amorphous Ga-Zn-O with Ga:Zn = 5:1, O atom (bonded to 2 Ga and 1 Zn; 2.59 Å from the defect) at an O vacancy with one H 2.1 Å away (charge -1; as H on metal; the missing O was bonded to 3 Ga; the metals nearest to the vacant site are Ga at 1.5 Å, Ga at 1.7 Å, Ga at 2.5 Å, Ga at 3.5 Å and Zn at 3.5 Å) / r2SCAN meta-GGA (remark: such values missed their lab check; a learned potential made the glass; metals trap two of the electrons) / quadrupole coupling C_Q of ¹⁷O: 5.03 MHz / field-gradient asymmetry η: 0.57
diffusion of the interstitial F along the coherent interface of C54 TiSi2(001) with O-terminated α-quartz SiO2(0001), supercell of 1:1 surface unit cells, 0.1° in-plane rotation, -2.9% and -3.4% strain applied to SiO₂, indexed with a < b < c / r2SCAN meta-GGA (remark: this method missed its lab check; an idealized interface; some host atoms leave their sites in the lowest form) / segregation energy from the same defect in bulk TiSi2 (negative if bound): -3.74 eV
gas-phase protolysis Pt(MeCp)(CH3)I2 + HI → Pt(MeCp)I3 + CH4 / PW6B95-D3(BJ)//ωB97X-D3(BJ) (remark: the same calculation in ωB97M-V missed its lab check on activation energies) / activation enthalpy at 298 K (from separated reactants, singlet path): 125.1 kJ/mol
cubic trimolybdenum silicide (Mo₃Si) (space group Pm3̄n), Rh impurity, chemical potentials bounded by the elemental phases or spontaneous vacancy formation, competing compounds not considered / RPBE on r²SCAN geometries (remark: the same calculation in r2SCAN missed its lab check; this route is in doubt) / equilibrium activation energy of diffusion by Mo vacancies, from its most stable site (Mo-rich): 4.69 eV / equilibrium activation energy of diffusion by Mo vacancies, from its most stable site (Si-rich): 3.61 eV